Computed values

We ran RPA@r²SCAN on Cd₃Hg₂O₆Zn (space group C2/m, no. 12) (remark: doubtful: the cell and its end members may not have kept one structure) and found that its energy of mixing from CdHgO2 and CdZnO2 in the R-3m structure is 58.75 meV/atom.